Calculated properties

ordered In$_{0.75}$Ga$_{0.25}$P$_{0.75}$As$_{0.25}$ [#38], (001) plane strained biaxially by +3% by HSE06 -> calculated E$_{g}$ 0.89 eV